Simulation summary

At the r²SCAN level, HfAlSi in No. 63 shows an atomic volume of 16.4 Å3/atom.